Within B3LYP-D4/C-PCM with no outer waters, aqueous [NbO(NH2OH)(OH)3(H2O)] (distorted octahedral, singlet, ligand bound by 1 O on N, protonated at amine N; ligand, in any protonation state: hydroxylamine) is found to have a highest harmonic wavenumber of 3835 cm-1.
the gas-phase dissociative electron attachment e⁻ + InH3(NMe3) → InH3⁻ + NMe3 was studied in PBE0-D3(BJ)//ωB97X-D3(BJ) (remark: not checked against measurements), where its thermochemical threshold energy at 0 K equals 0.30 eV.
Within transition-state theory on HSE06-D3(BJ)//r2SCAN+rVV10, the reaction [C5H13O2Si]* + Mo(cht)(CO)3 → [C5H13O2Si]Mo(cht)(CO)2* + CO (Mo(cht)(CO)3 = tricarbonyl(cycloheptatriene)molybdenum) at a full inhibitor layer of trimethoxy(propyl)silane (bound by Si(nPr)(OMe)3 + H* → SiC5H13O2* + CH4O; 2.8 per nm²) on amorphous SiO2 with 4.1 OH per nm² (1.45 nm² cell, gas at 10 Pa) (remark: not checked against measurements; an unconfirmed saddle; one patch of a glass that a learned potential made; the slab has a lower form; with estimated vibrations) is found to have a Arrhenius activation energy of the reaction from the adsorbed state (250 °C) of 1.90 eV, a log10 of the rate constant of the reaction from the adsorbed state in s⁻¹ (250 °C) of -5.7, a log10 of the reverse rate constant in s⁻¹ (250 °C) of 11.0 and a log10 of the reaction probability per collision (250 °C) of -18.7.
Within HSE06 ΔSCF on r2SCAN+rVV10 geometries, a C atom (in C2F3O2; bonded to 2 O and C) of reacted CF3COOH (split into C2F3O2 (on Al) and H (on O)) on clean α-Al2O3(0001) (surface coverage 0.73 nm⁻²) (remark: not checked against measurements; other products may be lower; less sure, as electrons probably drifted into a level that the hole pulls down) is found to have a core-level C 1s binding-energy shift (relative to C bonded to 2 O and C in gaseous CF3COOH) of -1.92 eV.
An In atom (bonded to 6 O; 3.48 Å from the defect) at an O vacancy (charge 0; the missing O was bonded to 2 Ga and 1 Zn; nearest metals Ga at 1.4 Å, Ga at 1.5 Å, Zn at 2.8 Å, In at 2.9 Å and In at 3.4 Å) in amorphous InGaZnO4 was studied in r2SCAN meta-GGA (remark: such values missed their lab check, which had only other elements; a learned potential made the glass; includes a lasting rearrangement of the glass), where its quadrupole coupling C_Q of ¹¹⁵In equals -333 MHz and its field-gradient asymmetry η equals 0.30.
Within r2SCAN-D4//ωB97X-D3(BJ), gaseous TiCpBr (name: bromo(cyclopentadienyl)titanium) (remark: the singlet is spin-contaminated, so the true gap is probably about twice this) is found to have an electronic energy of the singlet relative to the triplet of 0.37 eV.
Within harmonic transition-state theory on optB88-vdW//rev-vdW-DF2, the reaction CH3C(O)O* + O* → CH2C(O)O* + OH* on Cu(111) (remark: the same calculation in rev-vdW-DF2 missed its lab check on barriers; no saddle was found on the path) is found to have a log10 of the forward rate constant in s⁻¹ (200 °C, per site at unit coverages) of 2.2, a log10 of the forward rate constant in s⁻¹ (300 °C, per site at unit coverages) of 4.1, a log10 of the forward rate constant in s⁻¹ (400 °C, per site at unit coverages) of 5.5 and a log10 of the backward rate constant in s⁻¹ (300 °C, per site at unit coverages) of 10.6.
Within r2SCAN meta-GGA, an O atom (bonded to 2 In and 2 Zn; 3.39 Å from the defect) at interstitial H (charge -1; as H on metal; nearest metals In at 1.9 Å, In at 1.9 Å, In at 3.1 Å, Zn at 3.1 Å and Zn at 3.2 Å) in amorphous indium zinc oxide with an atomic In:Zn ratio of 1:2 (remark: not checked against measurements; a learned potential made the glass; usually not the lowest form at this charge; without the cell's charged background, about 0.2 eV higher per unit of positive charge; with the core hole its sign may differ) is found to have an initial-state O 1s binding-energy shift (relative to its element's mean in the defect-free film) of 0.24 eV and an initial-state O 1s binding-energy shift (relative to the same atom without the defect) of 0.01 eV.
Within r2SCAN+rVV10 on rescaled rev-vdW-DF2 geometries, Si-terminated tetragonal WSi2(112) with one W atom 3.1 Å below the surface replaced by C (C does not stay on-site when relaxed) (remark: the same calculation in rev-vdW-DF2 missed its lab check on pure metals; a host atom moved far off its site; metastable, as a structure with a displaced host atom lies lower) is found to have a substitution energy (C taken from gaseous CH4 minus 2 H2, W returned to solid W) of 5.85 eV.
Within r2SCAN meta-GGA, substitutional N on the O site in amorphous In-Ga-O (In:Ga = 1:2) (charge +1, as N bonded to an O, with O bonded to Ga at 1.88 Å, and N bonded to Ga at 1.90 Å, In at 2.21 Å, In at 2.22 Å) (remark: a learned potential made the glass; the holes would rather be in the valence band) is found to have a O-N bond length of 1.509 Å, a highest harmonic wavenumber of the defect's atoms, with the host held of 793 cm-1, a Bader charge of that O of -0.87 e and a Bader charge of that N of -0.88 e.
Within HSE06 hybrid DFT, interstitial Ta in monoclinic HfO2 in P21/c (charge 0, spin 1/2, about C1 symmetry, nucleus: O with 4 Hf at 2.13 to 2.31 Å and 1 Ta at 2.19 Å, 2.19 Å from the atom with the most spin) is found to have a principal ¹⁷O hyperfine value (smallest in size) of -16.1 MHz, a principal ¹⁷O hyperfine value (middle in size) of -17.1 MHz, a principal ¹⁷O hyperfine value (largest in size) of -20.1 MHz and a core-polarization part of the isotropic ¹⁷O hyperfine coupling of -0.02 MHz.
Within B3LYP-D4/C-PCM, Si-O hydrolysis by H2O (aqueous, HSQ cluster model SiH(OH)2-OSiH3) (pure water, 3 explicit water molecules added, via the associative pathway) (remark: this method missed its lab check) is found to have a Gibbs energy rise at 25 °C (between the two points that set ωB97M-V's barrier) of 85.1 kJ/mol.
Within r2SCAN meta-GGA, O vacancy with added H near the amorphous SiO2/amorphous InGaZnO4 interface (model 2) (a-InGaZnO4 side of interface 1, d = 6.6 Å) (remark: one site in one model; the passivant doesn't stay bonded at the defect; its depth differs with its charge; this method missed its lab check) is found to have a O-H bond length (charge state +3) of 0.993 Å, a harmonic O-H stretch wavenumber (charge state +3) of 3132 cm-1, an anharmonic O-H stretch wavenumber (charge state +3) of 2774 cm-1, a harmonic O-D stretch wavenumber (charge state +3) of 2280 cm-1 and an anharmonic O-D stretch wavenumber (charge state +3) of 2093 cm-1.
Within rev-vdW-DF2, the surface reaction MoCl4(ads) + H(ads) → MoCl3(ads) + HCl(ads) on Mo(110) bearing 5.3 preadsorbed H per nm² (periodic surface cell of 1.12 square nanometres) (remark: this method missed its lab check on clean surfaces' barriers; it may split as it lands; no saddle, and the path may rise further) is found to have an energy of the proposed path's top above the separately adsorbed reactants of 2.54 eV.
Within PBEsol on r2SCAN+rVV10 geometries, a freestanding (100)-oriented rutile GeO2 (P42/mnm) film 2 cation layers thick (without adsorbed species) (remark: not checked against measurements; the film left that phase as it relaxed, and what it became depends on the search) is found to have an excess energy per surface area (mean of both faces, relative to the crystal) of 0.661 J/m², an energy relative to the bulk rutile (P42/mnm) phase of 522.7 meV per cation and a magnitude of the difference between its faces' vacuum levels of 0.00 eV.
antipolar orthorhombic (Pbca) ZrO2 with Mg on 9.38% of the cation sites and compensating vacancies on 4.69% of the O sites (stress-free, one quasi-random Zr29Mg3O61 cell) was studied in DFT (PBEsol) (remark: not checked against measurements), where its shortest edge of the pseudocubic cell equals 5.047 Å, its middle edge of the pseudocubic cell equals 5.104 Å and its longest edge of the pseudocubic cell equals 5.169 Å.
Within r2SCAN-D4//ωB97X-D3(BJ), the gas-phase ion-pair formation e⁻ + HNsBu2 → CH3CH2CHNHCH(CH3)CH2CH3⁺ + CH3⁻ + e⁻ (parent molecule: di-sec-butylamine) (remark: not checked against measurements) is found to have a thermochemical threshold energy at 0 K of 8.21 eV.
The reaction N-SiH2Cl* + NH3 → N-SiH2(NH2)* + HCl (co-reactant's ligand exchange; following N-H* + SiH2Cl2 → N-SiH2Cl* + HCl; the grafted Si is bonded to one NH of the surface) on β-Si3N4 (0001) surface with NH2 and NH densities of 6.0 and 6.0 nm⁻², respectively (1.50 nm² simulation cell) was studied in ωB97M-V//r2SCAN+rVV10 with a CCSD(T) cluster correction (remark: r2SCAN+rVV10 missed its lab check on barriers), where its activation barrier (from the adsorbed state) equals 0.52 eV, its transition-state energy (relative to the separated reactants) equals 0.24 eV, its reverse barrier (from an intermediate) equals 0.24 eV and its overall barrier (largest rise from any state to a later one, desorption included) equals 0.84 eV.
Within transition-state theory on HSE06-D3(BJ)//r2SCAN+rVV10, the etch step (*Ge)(*GeH)(*Si)Si(OH) + H2O(g) → (*GeH)(*Si)Si(OH)2 + *GeH (H2O breaking the Si-Ge back bond) on Si0.5Ge0.5(100), with OH on each dimer's Si and H on its Ge, on alternate sides of the row (at the Si that starts bonded to O at 1.66, Si at 2.36, Ge at 2.39 and Ge at 2.47 Å, whose 2.39 Å bond breaks, 1.22 nm² cell) (remark: r2SCAN+rVV10 missed its lab check on barriers; one random arrangement of the alloy) is found to have a log10 of the rate of crossing the barrier in s⁻¹ (from the gas at 1 Torr, per free site, 25 °C) of -15.4, a log10 of the rate of crossing the barrier in s⁻¹ (from the gas at 1 Torr, per free site, 250 °C) of -8.3, a log10 of the rate of crossing the barrier in s⁻¹ (from the gas at 1 Torr, per free site, 600 °C) of -4.4, a log10 of the rate constant of crossing the barrier in s⁻¹ (from the adsorbed state, 25 °C) of -14.5, a log10 of the rate constant of crossing the barrier in s⁻¹ (from the adsorbed state, 250 °C) of -3.2 and a log10 of the rate constant of crossing the barrier in s⁻¹ (from the adsorbed state, 600 °C) of 2.8.
The reaction Br* + H* → HBr(g) (recombinative desorption) at an atom of a step's edge and a top atom bonded to it (C-Br and Si-H) on 4H-SiC(0001) with bilayer-height steps and H termination away from the reaction site (2.62 nm² simulation cell) was studied in r2SCAN+rVV10 (remark: not checked against measurements), where its reaction energy (to the separated products) equals 1.95 eV.
Within r2SCAN + a Boltzmann size-effect model, B20 PdAl ((110) surface orientation, [001] transport direction, no grain boundaries, purely diffuse surface scattering) (remark: not checked against measurements; its bulk resistivity comes from a calculation that missed its lab check; leaves out conduction by topological surface states) is found to have a thin-film resistivity at 295 K (5 nm thick) of 27.2 μΩ cm, a thin-film resistivity at 295 K (10 nm thick) of 21.0 μΩ cm and a thin-film resistivity at 295 K (20 nm thick) of 17.4 μΩ cm.
Within transition-state theory on optB88-vdW//r2SCAN+rVV10, the reaction Ru(chd)(CO)3 → C9H7O3Ru* + H* (by C-H scission; Ru(chd)(CO)3 = tricarbonyl(1,3-cyclohexadiene)ruthenium) at a full inhibitor layer of acetylacetone (enol) (bound by Hacac → C5H7O2* + ½ H2; 2.5 per nm²) on bare Ru(0001) slab (cell footprint 1.57 nm², gas pressure set to 10 Pa) (remark: not checked against measurements; assumes that the H is carried off; the inhibitors move aside, over an unknown barrier; with estimated vibrations) is found to have a log10 of the net rate per site in s⁻¹, ignoring competing reactions (150 °C) of -8.7, a log10 of the net rate per site in s⁻¹, ignoring competing reactions (250 °C) of -7.8 and a log10 of the net rate per site in s⁻¹, ignoring competing reactions (350 °C) of -7.2.
Within harmonic transition-state theory on rev-vdW-DF2, the reaction cyclo[CH2CH2CH2CHCHCH]* → chd* + H* on Si-terminated C49-TiSi2(021) (axes a < c < b) (chd: 1,3-cyclohexadiene) (remark: this method missed its lab check on barriers) is found to have a log10 of the backward rate constant in s⁻¹ (300 °C, per site at unit coverages) of 4.9.
dissociative ionization of gaseous Ir(NH2)2 by electron impact to give Ir(NH2) + NH2⁺ + 2 e⁻ was studied in PBE0-D3(BJ)//ωB97X-D3(BJ) (remark: not checked against measurements), where its thermochemical threshold energy at 0 K equals 14.73 eV.
A surface Co atom (bonded to 7 Si, and to As of the adsorbate; 0.4 Å below the adsorbate-free surface's top heavy atom) beside intact adsorbed AsH3 on bare CoSi2(111), ending in a Si-Co-Si trilayer (coverage 0.91 per nm²) was studied in PBEsol ΔSCF on r2SCAN+rVV10 geometries (remark: its lab check passed, but had no case like this; its calibration, in a metal, may not carry over), where its core-level Co 2p3/2 binding energy (from the Fermi level, calibrated to one measured line) equals 778.51 eV.
gaseous Hf(tBu)Cl3⁻ (doublet, anion of: (tert-butyl)trichlorohafnium) was studied in ωB97X-D3(BJ), where its Hf-C distance (center to ligand) equals 2.276 Å, its Hf-Cl distance (center to ligand) equals 2.433 Å, its smallest C-Hf-Cl angle equals 94 degrees, its largest C-Hf-Cl angle equals 132 degrees, its smallest Cl-Hf-Cl angle equals 100 degrees and its largest Cl-Hf-Cl angle equals 143 degrees.
the formation of [Cu(CH3S)(H2O)2] and 2 H2O from [Cu(H2O)4]⁺ and CH3S⁻ in aqueous solution (ligand, in any protonation state: methanethiolate) was studied in ωB97M-V/C-PCM//B3LYP-D4 with no outer waters (remark: the same calculation in ωB97M-V/SMD missed its lab check), where its log10 of the binding constant at 25 °C equals 16.8.
Within ωB97M-V/C-PCM//B3LYP-D4 with no outer waters and a literature proton hydration energy, the conversion of aqueous [Hg(H2O)6]²⁺ to [Hg(OH)(H2O)2]⁺ and H⁺ accompanied by loss of 3 H2O molecules (remark: the same calculation in ωB97M-V/SMD missed its lab check) is found to have a pKa at 25 °C of 0.6.
Within r2SCAN+SOC + Boltzmann transport with a constant mean free path, orthorhombic Sr3Tl5 in #63 (r2SCAN-optimized geometry with lattice parameters b < a < c) (remark: the same calculation in r2SCAN missed its lab check; a component's sign depends on the scattering that is assumed) is found to have an ordinary weak-field Hall coefficient at 295 K (negative if electron-like) (field along a) of 5.87 ×10⁻¹⁰ m³/C, an ordinary weak-field Hall coefficient at 295 K (negative if electron-like) (field along b) of 1.74 ×10⁻¹⁰ m³/C, an ordinary weak-field Hall coefficient at 295 K (negative if electron-like) (field along c) of 2.95 ×10⁻¹⁰ m³/C and an ordinary weak-field Hall coefficient at 295 K (negative if electron-like) (averaged over directions) of 3.52 ×10⁻¹⁰ m³/C.
Within r2SCAN on HSE06 geometries, Mg replacing Zn paired with a vacancy on the Zn sublattice in ZnO (zinc(II) oxide) (charge 0, spin 1, about C1 symmetry, nucleus: Zn with 4 O at 1.93 to 2.01 Å, 2.01 Å from the atom with the most spin) (remark: the isotropic part lacks core polarization) is found to have an isotropic ⁶⁷Zn hyperfine coupling a of -9.82 MHz and an axial ⁶⁷Zn hyperfine coupling b (A∥ = a + 2b) of 1.32 MHz.
B randomly substituted for Si in orthorhombic NiSi (nickel monosilicide) in #62 (24% of Si sites, equivalent to 12.0 per 100 total lattice sites) was studied in DFT (PBEsol) (remark: a cell changed shape, which a film might not allow), where its density of states at the Fermi level equals 0.26 states/(eV atom).
An O atom (bonded to 3 Ga; to 3 Ga and 1 Zn without the defect; 2.95 Å from the defect) at an O vacancy holding two H (charge 0; as two H on metals; the missing O was bonded to 1 In and 2 Ga; nearest metals Ga at 2.1 Å, Ga at 2.4 Å, In at 2.5 Å, Ga at 2.9 Å and Ga at 3.3 Å) in amorphous InGaZnO_x (In/Ga/Zn molar ratio 1/4/1) was studied in r2SCAN meta-GGA (remark: such values missed their lab check; a learned potential made the glass), where its quadrupole coupling C_Q of ¹⁷O equals 4.09 MHz and its field-gradient asymmetry η equals 0.22.